DFT results

1. MgIrZn2O6 (space group R3, rhombohedral), at a pressure of 10 GPa: r2SCAN DOS near E_F (about ±0.2 eV) 0.598 states/eV per atom